Simulation summary

We ran DFT (r2SCAN) on Al7As4Sb3 [R3m] (remark: without LO-TO splitting) and found that its top optical phonon is 378 cm⁻¹.

When rhombohedral Au5Sn [R32, #155] (-0.75% uniaxial strain along [0001]) is calculated with DFT (PBEsol) (remark: without LO-TO splitting), the top optical phonon is 145 cm⁻¹.

When monoclinic Sc4GeO8 [C2/m, #12] is calculated with DFT (PBEsol) (remark: without LO-TO splitting), the top optical phonon is 700 cm⁻¹.

We ran DFT (LDA) on ScAuO2 [R-3m] (remark: without LO-TO splitting) and found that its top optical phonon is 686 cm⁻¹.

When orthorhombic ordered AlP0.2As0.6Sb0.2 [Imm2, #44] is calculated with PET-MAD-S 1.6+D3(BJ) (machine-learned potential) (remark: without LO-TO splitting), the top optical phonon is 426 cm⁻¹.

When cubic Ni3Si [Pm-3m, #221] is calculated with BEEF-vdW (remark: without LO-TO splitting), the top optical phonon is 317 cm⁻¹.

When CaPdBi2O6 [R3] (on the lattice of SrPdBi2O6) is calculated with DFT (r2SCAN) (remark: without LO-TO splitting), the top optical phonon is 614 cm⁻¹.

We ran DFT (r2SCAN) on CuAlTe2 [I-42d] (-1.6% biaxial strain in the (001) plane) (remark: without LO-TO splitting) and found that its top optical phonon is 329 cm⁻¹.